Calculated properties

Q: What does DFT-r2SCAN give for Zr3Nb2Ge3 [P63/mcm]?
A: The density is 7.56 g/cm3, the E_hull (compound itself excluded from the hull) is 19 meV/atom, the cohesive energy Ec is 6.00 eV/atom and the total DOS at the Fermi energy is 0.56 per eV per atom.

Q: What does r²SCAN+rVV10 give for BiSb₂Se₄ [Cmcm]?
A: The density is 6.68 g/cm3, the E_hull (compound itself excluded from the hull) is 106 meV/atom, the cohesive energy Ec is 2.93 eV/atom and the total DOS at the Fermi energy is 0.45 per eV per atom.

Task: estimate the DFT-r2SCAN result for YMgFe₄ [F4̄3m].
Answer: density 5.95 g/cm3, E_hull (compound itself excluded from the hull) 108 meV/atom, cohesive energy Ec 4.01 eV/atom and total DOS at the Fermi energy 0.57 per eV per atom

Q: What does r²SCAN+rVV10 give for bismuth triazide (Bi(N₃)₃) [P1̄]?
A: The density is 4.14 g/cm3, the E_hull (compound itself excluded from the hull) is 567 meV/atom and the cohesive energy Ec is 4.05 eV/atom.

Q: What does rev-vdW-DF2 give for AlSe [R3m]?
A: The density is 3.51 g/cm3 and the E_hull (compound itself excluded from the hull) is -5 meV/atom.

Q: What does r²SCAN+rVV10 give for Mg₂CdTeSe₂ [P3m1]?
A: The density is 4.24 g/cm3 and the cohesive energy Ec is 3.19 eV/atom.

Q: What does DFT-r2SCAN give for Ni₂GaS₃ [Cc]?
A: The density is 4.43 g/cm3, the E_hull (compound itself excluded from the hull) is 48 meV/atom, the cohesive energy Ec is 4.07 eV/atom and the total DOS at the Fermi energy is 0.09 per eV per atom.

Experiment gives FeAlO(PO4) (monoclinic) a density of 3.14 g/cm³ (calculated from X-ray cell).
Q: What does r²SCAN+U give for FeAlO(PO₄) [P2₁/c]?
A: The density is 3.14 g/cm3 and the E_hull (compound itself excluded from the hull) is -4 meV/atom.

Task: estimate the r²SCAN+rVV10 result for Mg₃Te₂Se [Cc].
Answer: density 3.67 g/cm3, E_hull (compound itself excluded from the hull) 18 meV/atom and cohesive energy Ec 3.35 eV/atom

Task: estimate the r²SCAN+rVV10 result for CsAu₂Bi₂ [P2₁/m].
Answer: density 10.62 g/cm3, E_hull (compound itself excluded from the hull) 36 meV/atom, cohesive energy Ec 2.89 eV/atom and total DOS at the Fermi energy 0.49 per eV per atom

Q: What does DFT-r2SCAN give for Cu₂ZnSnSeS₃ [Cm]?
A: The density is 4.91 g/cm3, the E_hull (compound itself excluded from the hull) is 16 meV/atom and the cohesive energy Ec is 3.52 eV/atom.

Q: What does DFT-r2SCAN give for PrTa₃O₉ [P2₁/m]?
A: The density is 8.13 g/cm3 and the E_hull (compound itself excluded from the hull) is -8 meV/atom.

Q: What does DFT-r2SCAN give for clinopyroxene CaZnGe₂O₆ [C2/c]?
A: The density is 4.82 g/cm3, the E_hull (compound itself excluded from the hull) is 10 meV/atom and the cohesive energy Ec is 4.99 eV/atom.

In the lab, Ti3GeC2 (P63/mmc) shows a density of 5.55 g/cm³ (theoretical density from lattice parameters).
Q: What does DFT-r2SCAN give for Ti₃GeC₂ MAX phase?
A: The density is 5.42 g/cm3, the E_hull (compound itself excluded from the hull) is -9 meV/atom, the cohesive energy Ec is 6.47 eV/atom and the total DOS at the Fermi energy is 0.33 per eV per atom.

Q: What does DFT-r2SCAN give for In₃₁AsN₃₂ [Pm3̄m]?
A: The density is 8.41 g/cm3, the E_hull (compound itself excluded from the hull) is 209 meV/atom and the cohesive energy Ec is 3.50 eV/atom.

Q: What does DFT-PBEsol give for Rh2InGa [P4/mmm]?
A: The density is 10.94 g/cm3, the E_hull (compound itself excluded from the hull) is 6 meV/atom and the total DOS at the Fermi energy is 0.31 per eV per atom.

Q: What does DFT-r2SCAN give for Co₃OsO₈ [Immm]?
A: The density is 7.54 g/cm3, the E_hull (compound itself excluded from the hull) is 15 meV/atom, the cohesive energy Ec is 4.96 eV/atom and the total DOS at the Fermi energy is 0.23 per eV per atom.

Task: estimate the DFT-r2SCAN result for FeZn [P4/mmm].
Answer: density 8.06 g/cm3, E_hull (compound itself excluded from the hull) 4 meV/atom and total DOS at the Fermi energy 0.39 per eV per atom

Task: estimate the r²SCAN+rVV10 result for Nd₄GeSe₃ [I4/mmm].
Answer: density 6.87 g/cm3, E_hull (compound itself excluded from the hull) -6 meV/atom and total DOS at the Fermi energy 0.34 per eV per atom

Task: estimate the DFT-r2SCAN result for TaNi₇P₂ [I4/mmm].
Answer: density 9.16 g/cm3, E_hull (compound itself excluded from the hull) 33 meV/atom, cohesive energy Ec 5.16 eV/atom and total DOS at the Fermi energy 0.76 per eV per atom

Q: What does DFT-r2SCAN give for Sc4Sn2N [I4/mmm]?
A: The density is 5.01 g/cm3, the E_hull (compound itself excluded from the hull) is 5 meV/atom, the cohesive energy Ec is 5.07 eV/atom and the total DOS at the Fermi energy is 0.75 per eV per atom.

Q: What does DFT-r2SCAN give for Ir32O [P-43m] (no spin)?
A: The density is 21.98 g/cm3, the cohesive energy Ec is 6.93 eV/atom and the total DOS at the Fermi energy is 0.837 per eV per atom.

Task: estimate the DFT-r2SCAN result for Mg₅Ag₄ [I4/mmm].
Answer: density 5.52 g/cm3, E_hull (compound itself excluded from the hull) 3 meV/atom, cohesive energy Ec 2.42 eV/atom and total DOS at the Fermi energy 0.27 per eV per atom

Experimentally, Mg3Sb2 (α, P-3m1) has a density of 4.088 g/cm³.
Q: What does r²SCAN+rVV10 give for anti-bixbyite Mg₃Sb₂?
A: The density is 3.60 g/cm3, the E_hull (compound itself excluded from the hull) is -99 meV/atom and the cohesive energy Ec is 2.70 eV/atom.

Experiment gives Fe3O4 (Fd-3m) a density of 5.2 g/cm³ (magnetite, synthetic) and a cohesive energy of 3364 kJ/mol (298.15 K, atomisation enthalpy at 298 K).
Task: estimate the DFT-r2SCAN result for magnetite (ferrosoferric oxide).
Answer: density 5.28 g/cm3, E_hull (compound itself excluded from the hull) -31 meV/atom, cohesive energy Ec 5.26 eV/atom and total DOS at the Fermi energy 0.45 per eV per atom

Task: estimate the DFT-r2SCAN result for Li2BaBi2 [P4/nmm].
Answer: density 6.66 g/cm3, E_hull (compound itself excluded from the hull) -20 meV/atom, cohesive energy Ec 2.78 eV/atom and total DOS at the Fermi energy 0.40 per eV per atom

Q: What does r²SCAN+rVV10 give for Ni₅Rh₆ [P1̄]?
A: The density is 11.09 g/cm3, the E_hull (compound itself excluded from the hull) is 39 meV/atom, the cohesive energy Ec is 5.37 eV/atom and the total DOS at the Fermi energy is 1.22 per eV per atom.

Q: What does DFT-r2SCAN give for Mo2Pd3 [C2/m]?
A: The density is 11.35 g/cm3, the E_hull (compound itself excluded from the hull) is 76 meV/atom, the cohesive energy Ec is 4.71 eV/atom and the total DOS at the Fermi energy is 0.84 per eV per atom.

Task: estimate the r²SCAN+rVV10 result for Ti₃CBi [Cmcm].
Answer: density 7.58 g/cm3, E_hull (compound itself excluded from the hull) -21 meV/atom, cohesive energy Ec 5.62 eV/atom and total DOS at the Fermi energy 0.57 per eV per atom

Q: What does r²SCAN+rVV10 give for BaCo₂In₉ [P6/mmm]?
A: The density is 7.72 g/cm3, the E_hull (compound itself excluded from the hull) is 12 meV/atom, the cohesive energy Ec is 3.22 eV/atom and the total DOS at the Fermi energy is 0.17 per eV per atom.

Task: estimate the DFT-r2SCAN result for Ti₂CP [P6₃/mmc].
Answer: density 4.57 g/cm3, E_hull (compound itself excluded from the hull) 20 meV/atom, cohesive energy Ec 6.22 eV/atom and total DOS at the Fermi energy 0.61 per eV per atom

Q: What does DFT-r2SCAN give for Y₁₂Co₅Ga [Immm]?
A: The density is 5.40 g/cm3, the E_hull (compound itself excluded from the hull) is 8 meV/atom, the cohesive energy Ec is 4.37 eV/atom and the total DOS at the Fermi energy is 0.63 per eV per atom.